First-principles data

Q: What does ωB97M-V/SMD//B3LYP-D4 give for the aqueous cleavage of the Si-Si bond of Si(OH)F2-SiH3 (a cluster model of silicon) by HF (3 further explicit waters, etchant at 1 mol/L, associative path) (remark: this method missed its lab check; the change with temperature is unreliable)?
A: The ΔG‡(80 °C, largest rise from reactants or any earlier minimum) is 105.9 kJ/mol and the log10(k_Eyring/s⁻¹) per bond at 80 °C with 1 mol/L etchant is -2.8.